First-principles data

According to r²SCAN+rVV10, RuCp2 adsorbed on Ge(111), with one Cl on each top Ge atom (coverage 0.80 per nm², intact) (remark: the gap nearly closes, so it's sensitive to the cell and method) has a closest-contact distance between adsorbate Ru and surface Cl atoms not bonded to each other of 3.74 Å and a largest change in Ru-C bond length on adsorption of 0.011 Å.